DFT results

α-cristobalite SiO2(101) with 4.9 single silanols per nm², reaction O-H* + ZrBr4 → O-ZrBr3* + HBr (first ligand exchange), 1.63 nm² cell by rev-vdW-DF2//r2SCAN+rVV10 (remark: not checked against measurements) -> E(pre-reaction complex) − E(surface) − E(gas-phase reactant) -0.92 eV, net energy change from isolated reactants to isolated products -0.34 eV, ΔE_rxn (separated reactants → separated products, best site found) -0.49 eV, reaction energy from isolated reactants to adsorbed products (before desorption) -0.62 eV, desorption energy of the gaseous byproduct 0.28 eV